Relaxed structures from a DFT study of Sc on Si's site next to a vacancy of C in SiC (P63mc)

They can include metastable forms and reference structures, such as a clean host or a free molecule. Learned potentials proposed many of the starting structures, and made any amorphous part.

A periodic cell (C79ScSi79, charge -2, net moment 1 μB), relaxed in HSE06:
159
Lattice="-6.1558 10.6622 0 7.6948 -2.6655 -10.0772 -12.3116 -5.3311 0" pbc="T T T"
Si -0.015 0.027 -10.075
Si 1.524 2.669 -10.074
Si -4.533 2.689 -10.024
Si -1.623 2.694 -10.017
C -6.16 -5.332 -8.19
C -3.083 -5.333 -8.189
C -7.695 -2.668 -8.19
C -4.617 -2.662 -8.192
C -1.537 -2.667 -8.19
C 1.542 -2.678 -8.197
C 4.615 -2.679 -8.198
C -9.23 -0.003 -8.185
C -6.159 0 -8.19
C -3.074 0.004 -8.187
C 0.004 -0.003 -8.183
C 3.076 -0.006 -8.194
C -10.775 2.661 -8.19
C -7.698 2.662 -8.187
C 1.541 2.661 -8.182
C -6.156 5.324 -8.192
C 0.002 5.323 -8.185
C -4.639 2.64 -8.126
C -1.513 2.64 -8.12
C -3.077 5.29 -8.099
Si -4.62 -6.224 -7.562
Si -6.155 -3.555 -7.56
Si -3.077 -3.553 -7.562
Si 0.007 -3.566 -7.567
Si -7.693 -0.891 -7.559
Si -4.615 -0.88 -7.564
Si -1.537 -0.889 -7.559
Si 1.54 -0.906 -7.565
Si 4.611 -0.906 -7.569
Si -9.235 1.777 -7.559
Si 3.076 1.77 -7.562
Si -7.689 4.442 -7.563
Si 1.535 4.441 -7.556
Si -3.078 7.057 -7.581
Si -0.006 7.097 -7.563
Si -6.163 1.773 -7.54
Si -3.077 1.782 -7.534
Si 0.008 1.767 -7.534
Si -4.601 4.435 -7.545
Si -1.553 4.434 -7.543
C -7.699 -6.224 -5.678
C -9.234 -3.56 -5.669
C -6.154 -3.551 -5.67
C -3.079 -3.549 -5.671
C -10.768 -0.892 -5.657
C -7.695 -0.891 -5.665
C -4.618 -0.873 -5.681
C -1.538 -0.888 -5.663
C 1.539 -0.895 -5.664
C -12.312 1.775 -5.662
C -9.237 1.777 -5.661
C -10.775 4.441 -5.672
C -7.696 4.442 -5.672
C -6.152 7.103 -5.669
C -3.076 7.111 -5.662
C -6.173 1.776 -5.649
C -3.077 1.781 -5.645
C 0.014 1.766 -5.639
C -4.632 4.436 -5.638
C -1.522 4.435 -5.635
Si -6.159 -5.333 -5.05
Si -10.768 -2.67 -5.031
Si -7.696 -2.672 -5.045
Si -1.534 -2.671 -5.046
Si -4.616 -2.648 -5.042
Si -12.309 -0.002 -5.031
Si -9.231 -0.001 -5.036
Si -6.158 0.005 -5.04
Si -3.079 0.007 -5.041
Si 0.004 -0.008 -5.03
Si 3.079 -0.006 -5.042
Si -10.776 2.668 -5.039
Si -7.702 2.671 -5.033
Si -4.626 2.666 -5.03
Si -1.531 2.664 -5.028
Si -9.235 5.333 -5.047
Si -6.16 5.328 -5.033
Si -3.077 5.327 -5.048
Si -4.611 7.989 -5.042
Si -1.543 7.995 -5.043
C -9.232 -5.33 -3.15
C -7.705 -2.672 -3.17
C -4.618 -2.61 -3.182
C -6.161 0.019 -3.164
C -3.075 0.017 -3.164
C -10.772 2.672 -3.151
C -12.324 5.323 -3.186
C -9.227 5.328 -3.183
C -7.685 7.99 -3.169
C -10.773 -2.664 -3.144
C -12.305 0.006 -3.141
C -9.232 0.003 -3.146
C 0 -0.005 -3.142
C -13.846 2.669 -3.15
C -7.703 2.677 -3.145
C -4.621 2.668 -3.141
C -1.536 2.668 -3.14
C -6.162 5.337 -3.142
C -3.077 5.334 -3.147
C -4.613 7.996 -3.15
Si -10.771 -4.445 -2.515
Si -7.678 -4.444 -2.514
Si -12.312 -1.773 -2.514
Si -9.232 -1.779 -2.512
Si -6.185 -1.754 -2.528
Si -3.049 -1.757 -2.528
Si -13.85 0.894 -2.518
Si -10.769 0.898 -2.514
Si -7.694 0.901 -2.512
Si -4.618 0.887 -2.519
Si -1.54 0.891 -2.51
Si -15.385 3.555 -2.52
Si -12.308 3.572 -2.52
Si -9.239 3.578 -2.516
Si -6.161 3.561 -2.514
Si -3.08 3.557 -2.518
Si -10.777 6.241 -2.532
Si -7.714 6.22 -2.509
Si -4.619 6.22 -2.517
Si -6.155 8.877 -2.512
C -6.307 -1.704 -0.698
C -9.083 8.952 -0.697
C -10.771 -4.442 -0.621
C -12.321 -1.766 -0.621
C -9.271 -1.776 -0.62
C -13.848 0.899 -0.622
C -10.772 0.899 -0.621
C -7.706 0.924 -0.619
C -4.617 0.885 -0.629
C -1.531 0.911 -0.619
C -15.375 3.557 -0.625
C -12.295 3.572 -0.625
C -9.249 3.583 -0.622
C -6.159 3.56 -0.621
C -3.083 3.558 -0.622
C -13.841 6.22 -0.621
C -7.704 6.22 -0.616
C -4.615 6.22 -0.62
C -6.117 8.88 -0.619
Sc -10.774 7.65 -0.262
Si -10.787 -2.663 -0.001
Si -7.706 -2.652 -0.016
Si -12.309 0.009 -0.002
Si -9.232 0.005 -0.004
Si -6.167 -0.016 -0.018
Si -3.071 -0.023 -0.018
Si 0 -0.003 -0.005
Si -16.91 2.667 0.001
Si -13.835 2.686 -0.002
Si -10.769 2.682 -0.002
Si -4.623 2.658 -0.006
Si -1.541 2.672 -0.002
Si -15.373 5.334 -0.001
Si -3.078 5.335 -0.002
Si -7.682 8.007 -0.012

A periodic cell (C79ScSi79, net moment 1 μB), relaxed in HSE06:
159
Lattice="-6.1558 10.6622 0 7.6948 -2.6655 -10.0772 -12.3116 -5.3311 0" pbc="T T T"
Si -6.151 -5.325 -10.075
Si -3.088 -5.329 -10.074
Si -1.565 -2.649 -10.071
Si -6.157 -0.013 -10.076
Si 0.003 -0.002 -10.071
Si 3.063 -0.03 -10.071
Si -7.68 2.691 -10.073
Si -0.057 -5.266 -10.019
Si 1.458 -2.653 -10.014
C -6.156 -5.33 -8.186
C -3.079 -5.329 -8.188
C -7.697 -2.672 -8.188
C -4.618 -2.665 -8.189
C -1.543 -2.662 -8.184
C 1.527 -2.662 -8.151
C 4.617 -2.668 -8.186
C -9.23 0 -8.19
C -6.157 -0.003 -8.187
C -3.079 0.003 -8.188
C 0.001 -0.001 -8.184
C 3.075 -0.011 -8.188
C -10.77 2.666 -8.19
C -7.689 2.671 -8.19
C -4.617 2.668 -8.189
C -1.54 2.668 -8.194
C 1.539 2.663 -8.191
C -6.165 5.341 -8.156
C 0 5.331 -8.193
C -3.098 5.342 -8.118
Si -4.62 -6.222 -7.558
Si -6.155 -3.555 -7.557
Si -3.081 -3.553 -7.557
Si -7.697 -0.891 -7.563
Si -4.616 -0.888 -7.559
Si -1.542 -0.883 -7.554
Si 4.617 -0.896 -7.557
Si -9.233 1.777 -7.562
Si -6.15 1.779 -7.562
Si -3.076 1.785 -7.562
Si -0.006 1.784 -7.56
Si 3.074 1.772 -7.563
Si 1.534 4.444 -7.564
Si -1.563 4.458 -7.577
Si -0.001 7.103 -7.56
Si -0.009 -3.548 -7.527
Si 1.536 -0.879 -7.539
Si -7.703 4.44 -7.547
Si -4.601 4.449 -7.543
Si -3.075 7.09 -7.542
C -7.696 -6.22 -5.665
C -9.238 -3.558 -5.669
C -6.153 -3.553 -5.66
C -3.071 -3.558 -5.665
C -10.772 -0.889 -5.667
C -7.698 -0.889 -5.67
C -4.614 -0.892 -5.661
C -1.537 -0.889 -5.662
C -12.311 1.777 -5.663
C -9.233 1.778 -5.666
C -6.156 1.777 -5.669
C -3.077 1.781 -5.667
C -0.001 1.777 -5.663
C -10.772 4.442 -5.665
C -7.694 4.438 -5.66
C -1.533 4.44 -5.664
C 1.539 -0.884 -5.649
C -4.627 4.433 -5.645
C -6.152 7.106 -5.648
C -3.077 7.119 -5.645
Si -7.701 -2.667 -5.062
Si -6.158 0.001 -5.062
Si -9.23 -5.331 -5.035
Si -6.159 -5.335 -5.046
Si -4.607 -2.67 -5.041
Si -1.532 -2.667 -5.038
Si -9.238 0.001 -5.047
Si -3.075 0.007 -5.046
Si -0.001 0.003 -5.033
Si -13.85 2.665 -5.035
Si -10.774 2.665 -5.04
Si -7.694 2.662 -5.041
Si -4.617 2.661 -5.035
Si -1.538 2.671 -5.042
Si 1.536 2.666 -5.045
Si -9.23 5.326 -5.043
Si -6.154 5.324 -5.029
Si -3.077 5.328 -5.047
Si -0.003 5.329 -5.043
Si -4.611 7.998 -5.027
C -10.774 -2.664 -3.152
C -7.713 -2.666 -3.171
C -12.311 0.001 -3.151
C -9.237 0.002 -3.155
C -6.163 0.01 -3.17
C -3.075 0.007 -3.165
C -7.691 2.659 -3.151
C -1.537 2.666 -3.151
C -12.318 5.326 -3.165
C -9.216 5.319 -3.165
C -7.675 7.988 -3.162
C -9.226 -5.326 -3.142
C -4.587 -2.683 -3.134
C 0.002 0 -3.144
C -13.847 2.662 -3.147
C -10.77 2.668 -3.15
C -4.617 2.65 -3.141
C -6.151 5.325 -3.143
C -3.077 5.324 -3.15
C -4.608 7.997 -3.141
Si -6.162 -1.777 -2.635
Si -10.77 -4.441 -2.519
Si -7.683 -4.433 -2.525
Si -12.314 -1.774 -2.521
Si -9.242 -1.77 -2.53
Si -3.024 -1.76 -2.522
Si -13.854 0.883 -2.52
Si -10.778 0.893 -2.521
Si -7.701 0.887 -2.528
Si -4.618 0.87 -2.524
Si -1.537 0.893 -2.516
Si -9.227 3.549 -2.516
Si -6.152 3.547 -2.517
Si -3.079 3.546 -2.52
Si -15.38 3.556 -2.516
Si -12.313 3.551 -2.516
Si -10.762 6.165 -2.524
Si -7.689 6.216 -2.518
Si -4.611 6.216 -2.517
Si -6.145 8.883 -2.511
C -10.765 6.063 -0.686
C -9.092 8.954 -0.685
C -10.762 -4.433 -0.624
C -12.311 -1.768 -0.625
C -9.247 -1.752 -0.632
C -4.647 0.809 -0.622
C -13.862 0.875 -0.624
C -10.784 0.896 -0.625
C -7.716 0.878 -0.631
C -1.525 0.913 -0.621
C -12.328 3.533 -0.622
C -9.216 3.532 -0.622
C -6.152 3.539 -0.622
C -3.09 3.529 -0.623
C -15.367 3.573 -0.621
C -7.685 6.213 -0.628
C -4.61 6.219 -0.622
C -13.802 6.286 -0.624
C -6.124 8.882 -0.62
Sc -10.998 8.127 -0.239
Si -12.318 0.004 -0.001
Si -3.043 -0.013 0
Si -16.911 2.672 0
Si -10.772 2.672 -0.001
Si -18.461 5.329 -0.002
Si -12.288 5.31 -0.003
Si -9.231 5.323 -0.009
Si -6.152 5.329 -0.003
Si -3.086 5.316 0
Si -7.682 8 -0.009

A periodic cell (C79ScSi79, charge +1), relaxed in HSE06:
159
Lattice="-6.1558 10.6622 0 7.6948 -2.6655 -10.0772 -12.3116 -5.3311 0" pbc="T T T"
Si -0.124 -5.359 -10.06
Si -6.149 -5.322 -10.074
Si -3.101 -5.334 -10.074
Si -4.622 -2.661 -10.076
Si -1.564 -2.653 -10.068
Si 4.664 -2.667 -10.074
Si 1.503 -2.546 -10.056
Si -6.157 -0.017 -10.075
Si 0.001 0.013 -10.073
Si 3.078 0.003 -10.074
Si -4.595 2.627 -10.075
Si -7.698 2.662 -10.075
C -6.153 -5.327 -8.184
C -3.076 -5.326 -8.187
C -7.694 -2.671 -8.185
C -4.618 -2.664 -8.185
C -1.543 -2.665 -8.185
C 1.54 -2.689 -8.202
C 4.624 -2.665 -8.187
C -9.228 -0.001 -8.188
C -6.156 -0.005 -8.184
C -3.077 -0.001 -8.186
C 0.004 -0.006 -8.19
C 3.08 -0.009 -8.192
C -10.768 2.666 -8.19
C -7.688 2.667 -8.193
C -4.616 2.661 -8.188
C -1.534 2.662 -8.19
C 1.542 2.662 -8.19
C -6.136 5.342 -8.205
C 0.007 5.329 -8.189
C -3.077 5.33 -8.096
Si -4.618 -6.223 -7.557
Si -6.154 -3.553 -7.554
Si -0.007 -3.55 -7.553
Si -7.696 -0.891 -7.561
Si -4.615 -0.889 -7.555
Si -1.54 -0.884 -7.555
Si 1.541 -0.88 -7.557
Si 4.623 -0.894 -7.557
Si -9.234 1.775 -7.561
Si -6.15 1.774 -7.561
Si -3.071 1.78 -7.559
Si 0 1.78 -7.558
Si 3.076 1.775 -7.562
Si -7.701 4.437 -7.561
Si -1.543 4.446 -7.562
Si 1.539 4.442 -7.561
Si 0.005 7.102 -7.557
Si -3.087 -3.549 -7.549
Si -4.589 4.437 -7.544
Si -3.058 7.086 -7.542
C -7.695 -6.22 -5.666
C -9.239 -3.56 -5.665
C -10.771 -0.89 -5.664
C -7.698 -0.889 -5.663
C -4.618 -0.889 -5.65
C -1.538 -0.889 -5.664
C 1.538 -0.895 -5.667
C -12.31 1.777 -5.662
C -9.233 1.78 -5.666
C -6.157 1.779 -5.665
C -3.077 1.781 -5.665
C 0.001 1.773 -5.664
C -10.771 4.443 -5.665
C -7.69 4.447 -5.673
C -4.628 4.435 -5.651
C -1.528 4.437 -5.657
C -6.153 7.105 -5.668
C -3.077 7.119 -5.651
C -6.155 -3.551 -5.65
C -3.084 -3.548 -5.646
Si -7.705 -2.667 -5.065
Si -6.161 0.006 -5.065
Si -6.158 -5.338 -5.045
Si -4.624 -2.66 -5.026
Si -1.533 -2.664 -5.039
Si -9.241 0.004 -5.048
Si -3.072 0.009 -5.045
Si 0 -0.001 -5.039
Si 3.079 -0.006 -5.044
Si -13.849 2.665 -5.036
Si -10.775 2.666 -5.04
Si -7.696 2.668 -5.047
Si -4.616 2.665 -5.038
Si -1.536 2.668 -5.04
Si 1.533 2.665 -5.045
Si -9.233 5.329 -5.043
Si -6.153 5.329 -5.034
Si -3.074 5.328 -5.05
Si -0.001 5.329 -5.04
Si -4.612 7.994 -5.034
C -9.236 -5.333 -3.152
C -10.781 -2.666 -3.154
C -7.722 -2.667 -3.152
C -9.241 0.006 -3.154
C -6.168 0.021 -3.151
C -3.074 0.011 -3.162
C -7.695 2.672 -3.157
C -1.538 2.667 -3.15
C -12.32 5.323 -3.163
C -9.224 5.329 -3.164
C -3.079 5.327 -3.154
C -7.685 7.992 -3.162
C -4.628 -2.658 -3.061
C -12.312 0.002 -3.149
C 0.001 -0.002 -3.149
C -13.85 2.662 -3.149
C -10.772 2.669 -3.149
C -4.618 2.662 -3.148
C -6.156 5.331 -3.149
C -4.615 7.995 -3.148
Si -6.208 -1.749 -2.655
Si -7.694 -4.455 -2.536
Si -10.775 -4.443 -2.522
Si -12.318 -1.772 -2.522
Si -9.263 -1.766 -2.536
Si -3.025 -1.749 -2.507
Si -13.855 0.884 -2.521
Si -10.783 0.895 -2.52
Si -7.716 0.906 -2.536
Si -4.605 0.891 -2.534
Si -1.532 0.896 -2.517
Si -15.386 3.549 -2.521
Si -12.317 3.546 -2.516
Si -9.234 3.556 -2.517
Si -6.154 3.556 -2.522
Si -3.076 3.554 -2.523
Si -10.772 6.162 -2.509
Si -7.692 6.22 -2.517
Si -4.613 6.217 -2.52
Si -6.148 8.883 -2.513
C -10.766 6.061 -0.673
C -9.091 8.957 -0.672
C -10.764 -4.437 -0.625
C -12.311 -1.766 -0.625
C -9.252 -1.758 -0.639
C -13.858 0.876 -0.624
C -10.779 0.892 -0.624
C -7.716 0.886 -0.639
C -4.615 0.851 -0.636
C -1.519 0.916 -0.622
C -12.326 3.526 -0.622
C -9.219 3.533 -0.624
C -6.152 3.546 -0.626
C -3.08 3.542 -0.626
C -15.373 3.558 -0.625
C -13.821 6.236 -0.638
C -7.688 6.216 -0.626
C -4.61 6.218 -0.624
C -6.123 8.882 -0.621
Sc -10.954 8.103 -0.166
Si -16.914 2.666 0
Si -10.771 2.667 0.001
Si -18.461 5.327 -0.002
Si -9.227 5.319 -0.002
Si -6.152 5.333 -0.002
Si -3.082 5.323 0.001
Si -7.673 8 -0.002

A periodic cell (C79ScSi79, net moment 1 μB), relaxed in HSE06:
159
Lattice="-6.1558 10.6622 0 7.6948 -2.6655 -10.0772 -12.3116 -5.3311 0" pbc="T T T"
Si -9.221 0.005 -10.075
Si -6.157 -0.009 -10.074
Si -3.076 -0.029 -10.07
Si -0.001 0.003 -10.071
Si -7.664 2.663 -10.074
Si 1.509 2.669 -10.07
Si -4.588 2.584 -10.019
Si -1.567 2.589 -10.014
C -6.159 -5.329 -8.187
C -3.08 -5.332 -8.187
C -7.699 -2.665 -8.188
C -4.619 -2.666 -8.188
C -1.538 -2.669 -8.188
C 1.54 -2.668 -8.193
C 4.617 -2.667 -8.194
C -9.23 0.001 -8.187
C -6.154 -0.002 -8.187
C -3.076 -0.005 -8.184
C 0 0 -8.184
C 3.074 0.001 -8.192
C -10.769 2.665 -8.191
C -7.686 2.666 -8.19
C -4.613 2.652 -8.156
C -1.541 2.653 -8.152
C 1.53 2.669 -8.186
C -6.153 5.329 -8.19
C 0 5.331 -8.186
C -3.077 5.307 -8.118
Si -4.619 -6.222 -7.565
Si -6.158 -3.554 -7.559
Si -3.078 -3.554 -7.56
Si 0.008 -3.557 -7.561
Si -7.696 -0.89 -7.556
Si -4.617 -0.892 -7.556
Si -1.535 -0.894 -7.554
Si 1.541 -0.897 -7.558
Si 4.611 -0.895 -7.566
Si -9.232 1.778 -7.561
Si 3.073 1.775 -7.561
Si -7.689 4.446 -7.562
Si 1.536 4.448 -7.555
Si -3.077 7.079 -7.577
Si -0.004 7.108 -7.562
Si -6.162 1.771 -7.546
Si -3.077 1.766 -7.527
Si 0.007 1.769 -7.54
Si -4.602 4.453 -7.543
Si -1.552 4.454 -7.542
C -7.699 -6.221 -5.671
C -9.237 -3.555 -5.668
C -6.154 -3.552 -5.661
C -3.08 -3.551 -5.662
C -10.77 -0.888 -5.66
C -7.693 -0.888 -5.664
C -4.616 -0.881 -5.664
C -1.538 -0.887 -5.661
C 1.539 -0.888 -5.661
C -12.312 1.776 -5.664
C -9.232 1.777 -5.665
C -6.16 1.779 -5.66
C 0.002 1.774 -5.651
C -10.774 4.439 -5.671
C -7.694 4.442 -5.669
C -6.152 7.107 -5.666
C -3.077 7.113 -5.664
C -3.078 1.781 -5.648
C -4.629 4.438 -5.645
C -1.528 4.437 -5.645
Si -6.16 -5.337 -5.064
Si -9.233 5.327 -5.062
Si -10.772 -2.664 -5.036
Si -7.7 -2.667 -5.047
Si -4.617 -2.656 -5.042
Si -1.531 -2.667 -5.046
Si -12.31 -0.001 -5.035
Si -9.232 0 -5.039
Si -6.157 0.006 -5.042
Si -3.075 0.006 -5.038
Si 0.003 -0.003 -5.033
Si 3.078 0 -5.041
Si -10.774 2.662 -5.047
Si -7.697 2.668 -5.04
Si -4.622 2.669 -5.029
Si -1.535 2.668 -5.028
Si -6.159 5.333 -5.034
Si -3.079 5.333 -5.047
Si -4.611 7.995 -5.042
Si -1.543 7.994 -5.046
C -7.703 -2.67 -3.166
C -6.157 0.02 -3.165
C -3.075 0.02 -3.161
C -13.848 2.665 -3.152
C -10.771 2.662 -3.154
C -7.698 2.672 -3.151
C -12.32 5.316 -3.172
C -9.227 5.32 -3.17
C -7.685 7.995 -3.165
C -9.225 -5.329 -3.146
C -10.775 -2.665 -3.148
C -4.617 -2.632 -3.135
C -12.31 0.003 -3.145
C -9.231 0 -3.148
C 0.002 0.001 -3.143
C -4.622 2.672 -3.143
C -1.539 2.671 -3.143
C -6.167 5.339 -3.141
C -3.082 5.335 -3.149
C -4.612 7.999 -3.15
Si -10.775 6.213 -2.636
Si -10.767 -4.441 -2.518
Si -7.681 -4.438 -2.527
Si -12.313 -1.775 -2.516
Si -9.237 -1.779 -2.517
Si -6.197 -1.741 -2.525
Si -3.035 -1.74 -2.523
Si -13.854 0.887 -2.521
Si -10.772 0.884 -2.518
Si -7.696 0.896 -2.515
Si -4.617 0.895 -2.518
Si -1.535 0.898 -2.511
Si -12.309 3.543 -2.53
Si -9.237 3.549 -2.528
Si -15.384 3.554 -2.521
Si -6.161 3.561 -2.517
Si -3.081 3.559 -2.517
Si -7.71 6.228 -2.524
Si -4.621 6.224 -2.519
Si -6.149 8.884 -2.516
C -6.287 -1.692 -0.687
C -9.101 8.971 -0.685
C -10.746 -4.442 -0.623
C -12.317 -1.772 -0.622
C -9.259 -1.784 -0.623
C -13.858 0.887 -0.624
C -10.774 0.877 -0.623
C -7.706 0.914 -0.622
C -4.617 0.899 -0.627
C -1.521 0.916 -0.619
C -12.295 3.53 -0.631
C -9.253 3.542 -0.631
C -15.37 3.556 -0.625
C -6.169 3.565 -0.622
C -3.084 3.56 -0.623
C -13.769 6.227 -0.625
C -7.776 6.233 -0.622
C -4.639 6.225 -0.622
C -6.125 8.882 -0.622
Sc -10.771 7.735 -0.239
Si -12.302 -5.329 -0.004
Si -13.852 -2.654 0
Si -10.782 -2.664 0.001
Si -7.7 -2.636 -0.003
Si -12.316 -0.004 0
Si -9.23 -0.004 -0.001
Si -6.161 0.005 -0.009
Si -3.067 0.007 -0.01
Si -4.622 2.669 -0.003
Si -3.092 5.331 0.001
Si -7.686 8.031 0

A periodic cell (C79ScSi79, charge -1), relaxed in HSE06:
159
Lattice="-6.1558 10.6622 0 7.6948 -2.6655 -10.0772 -12.3116 -5.3311 0" pbc="T T T"
Si -9.222 0.007 -10.075
Si -6.148 0.002 -10.076
Si -3.075 -0.028 -10.075
Si -0.012 0.013 -10.071
Si -7.637 2.666 -10.074
Si 1.48 2.674 -10.068
Si -4.491 2.595 -9.988
Si -1.665 2.6 -9.98
C -6.16 -5.33 -8.191
C -3.078 -5.334 -8.191
C -7.701 -2.665 -8.191
C -4.62 -2.665 -8.192
C -1.536 -2.671 -8.19
C 1.542 -2.673 -8.197
C 4.616 -2.672 -8.2
C -9.231 0 -8.186
C -6.157 -0.002 -8.189
C -3.075 -0.006 -8.184
C 0.001 -0.003 -8.181
C 3.072 0 -8.194
C -10.77 2.663 -8.194
C -7.685 2.664 -8.19
C 1.527 2.667 -8.182
C -6.149 5.326 -8.191
C -0.003 5.328 -8.184
C -4.624 2.636 -8.124
C -1.529 2.636 -8.117
C -3.077 5.29 -8.127
Si -4.619 -6.222 -7.567
Si -6.159 -3.555 -7.562
Si -3.078 -3.555 -7.562
Si 0.01 -3.562 -7.564
Si -7.696 -0.89 -7.558
Si -4.617 -0.887 -7.561
Si -1.536 -0.895 -7.554
Si 1.541 -0.902 -7.56
Si 4.609 -0.9 -7.57
Si -9.231 1.779 -7.562
Si 3.071 1.775 -7.562
Si -7.685 4.445 -7.564
Si 1.533 4.447 -7.555
Si -3.076 7.062 -7.587
Si -0.005 7.105 -7.564
Si -6.162 1.769 -7.536
Si -3.077 1.764 -7.51
Si 0.006 1.765 -7.528
Si -4.599 4.441 -7.542
Si -1.556 4.441 -7.541
C -7.7 -6.222 -5.68
C -9.236 -3.556 -5.669
C -6.154 -3.55 -5.671
C -3.08 -3.549 -5.671
C -10.77 -0.889 -5.658
C -7.694 -0.889 -5.665
C -4.618 -0.872 -5.679
C -1.537 -0.887 -5.66
C 1.541 -0.89 -5.66
C -12.312 1.776 -5.666
C -9.234 1.778 -5.666
C -6.168 1.779 -5.651
C -10.774 4.439 -5.678
C -7.694 4.443 -5.675
C -6.152 7.106 -5.668
C -3.076 7.11 -5.668
C -3.079 1.78 -5.634
C 0.008 1.77 -5.639
C -4.631 4.439 -5.639
C -1.527 4.437 -5.639
Si -6.158 -5.335 -5.061
Si -9.236 5.33 -5.058
Si -9.229 -5.332 -5.041
Si -10.769 -2.666 -5.032
Si -7.696 -2.669 -5.048
Si -1.535 -2.67 -5.046
Si -4.617 -2.647 -5.047
Si -12.311 0 -5.034
Si -9.231 0 -5.038
Si -6.157 0.007 -5.042
Si -3.079 0.005 -5.036
Si 0.005 -0.006 -5.028
Si -10.775 2.666 -5.046
Si -7.701 2.672 -5.036
Si -4.626 2.67 -5.026
Si -1.533 2.667 -5.024
Si -6.163 5.333 -5.032
Si -3.08 5.332 -5.045
Si -4.61 7.992 -5.043
Si -1.543 7.996 -5.048
C -7.699 -2.67 -3.169
C -4.617 -2.606 -3.18
C -6.16 0.027 -3.166
C -3.075 0.026 -3.162
C -13.846 2.667 -3.153
C -10.772 2.666 -3.155
C -12.318 5.317 -3.194
C -9.233 5.324 -3.191
C -7.689 7.995 -3.167
C -9.22 -5.326 -3.144
C -10.771 -2.664 -3.145
C -12.309 0.005 -3.144
C -9.231 0.001 -3.148
C 0.004 -0.001 -3.139
C -7.704 2.678 -3.148
C -4.625 2.676 -3.139
C -1.538 2.673 -3.139
C -6.175 5.344 -3.136
C -3.084 5.338 -3.146
C -4.612 8 -3.15
Si -10.778 6.243 -2.57
Si -10.761 -4.443 -2.516
Si -7.657 -4.443 -2.522
Si -12.311 -1.773 -2.515
Si -9.229 -1.781 -2.516
Si -6.186 -1.741 -2.535
Si -3.047 -1.742 -2.533
Si -13.854 0.892 -2.521
Si -10.77 0.89 -2.519
Si -7.696 0.902 -2.515
Si -4.618 0.897 -2.519
Si -1.535 0.898 -2.511
Si -15.382 3.556 -2.522
Si -12.306 3.562 -2.531
Si -9.243 3.57 -2.526
Si -6.167 3.566 -2.515
Si -3.082 3.561 -2.516
Si -7.736 6.225 -2.517
Si -4.628 6.225 -2.517
Si -6.154 8.881 -2.515
C -6.287 -1.688 -0.697
C -2.944 -1.689 -0.695
C -10.735 -4.445 -0.622
C -12.315 -1.773 -0.622
C -9.253 -1.788 -0.623
C -13.859 0.891 -0.624
C -10.773 0.874 -0.623
C -7.707 0.92 -0.621
C -4.617 0.903 -0.629
C -1.519 0.916 -0.62
C -12.287 3.538 -0.629
C -15.368 3.557 -0.625
C -9.26 3.551 -0.626
C -6.175 3.569 -0.62
C -3.086 3.563 -0.622
C -13.727 6.223 -0.616
C -7.82 6.23 -0.611
C -4.652 6.225 -0.62
C -6.128 8.878 -0.621
Sc -10.771 7.698 -0.296
Si -13.852 -2.655 -0.002
Si -10.777 -2.665 -0.001
Si -7.685 -2.64 -0.008
Si -12.316 -0.003 -0.002
Si -9.227 -0.006 -0.003
Si -6.161 0.001 -0.015
Si -3.068 0.001 -0.016
Si -4.627 2.672 -0.005
Si -18.453 5.33 -0.006
Si -3.097 5.335 -0.001
Si -7.7 8.027 -0.003
